* gaseous ScCl3(py)⁻, doublet, anion of: trichloro(pyridine)scandium: ωB97X-D3(BJ) Hirshfeld charge on the Sc atom 0.43 e, Hirshfeld charge on each Cl atom -0.33 e, Hirshfeld charge on the pyridine ligand -0.42 e, Hirshfeld spin population on the Sc atom 0.09, Hirshfeld spin population on each Cl atom 0.00, Hirshfeld spin population on the pyridine ligand 0.90